Calculated properties

crystal  system  functional  remark  result
HfO2(-111) (monoclinic), bare then modified, O ⟶ 2 F at 0.8 nm⁻²  recoil ejection of HfF2 from the surface, one trajectory at a recoil energy of 21.24 eV, collective outward-normal kick to HfF2 including bridging ligands, 5 Hf-O and 3 F-Hf surface bonds, Hf 1.23 Å below the highest atom, 1.31 nm² cell, 0 K, departing species defined as the kicked atoms and any ligands hanging on them, excluding any that split off  r2SCAN molecular dynamics  -  height gained by the departing fragment at t = 13.52 fs 0.57 angstrom; height gained by the departing fragment at t = 26.99 fs 1.08 angstrom; height gained by the departing fragment at t = 41.92 fs 1.57 angstrom; height gained by the departing fragment at t = 57.28 fs 2.02 angstrom; height gained by the departing fragment at t = 76 fs 2.51 angstrom; height gained by the departing fragment at t = 100.72 fs 3.01 angstrom
restructured form of amorphous InGaZnO4 with OH, subsequently with OH swapped for Cl at 3.4/nm²  recoil ejection of Zn from the surface, kick along the outward normal to the Zn atom, which has 3 Zn-O and 1 Zn-Cl bonds to the surface and lies 1.79 Å below the highest atom, 1.16 nm² cell at 0 K, one trajectory after a recoil of 14.59 eV, the departing fragment being the kicked atoms with any ligands that hung on them, less any that have broken away  r2SCAN molecular dynamics  a learned potential made the glass  height gained by the departing fragment at t = 66.41 fs 3.51 angstrom; height gained by the departing fragment at t = 81.41 fs 4.05 angstrom; height gained by the departing fragment at t = 96.41 fs 4.53 angstrom; height gained by the departing fragment at t = 114.41 fs 5.03 angstrom; height gained by the departing fragment at t = 135.41 fs 5.51 angstrom; height gained by the departing fragment at t = 165.41 fs 6.01 angstrom
dimerized Si(100) (2×1) with a single F chemisorbed on every dimer atom  recoil ejection of SiF from the surface, kick 50° from the outward normal at a random open azimuth to the group SiF as a whole, which has 3 Si-Si bonds to the surface and whose Si lies 1.51 Å below the highest atom, 1.18 nm² cell at 0 K, one trajectory after a recoil of 7.925 eV, the departing fragment being the kicked atoms with any ligands that hung on them, less any that have broken away  r2SCAN molecular dynamics  may be off, as the trajectory didn't conserve energy well  height gained by the departing fragment at t = 226.94 fs 3.52 angstrom; height gained by the departing fragment at t = 282.51 fs 4.01 angstrom
Cl-modified Al(111) (4.8 Cl nm⁻² added to the bare surface)  recoil ejection of AlCl from the surface, kick along the outward normal to the group fragment of 1 Al and 1 Cl as a whole, which has 3 Al-Cl bonds to the surface and whose Al lies 2.08 Å below the highest atom, 0.83 nm² cell at 0 K, one trajectory after a recoil of 6.75 eV, the departing fragment being the kicked atoms with any ligands that hung on them, less any that have broken away  r2SCAN molecular dynamics  -  height gained by the departing fragment at t = 12.98 fs 0.57 angstrom; height gained by the departing fragment at t = 25.93 fs 1.04 angstrom; height gained by the departing fragment at t = 45.68 fs 1.53 angstrom; height gained by the departing fragment at t = 207.19 fs 2.07 angstrom; height gained by the departing fragment at t = 225.35 fs 2.51 angstrom; height gained by the departing fragment at t = 275.06 fs 3.01 angstrom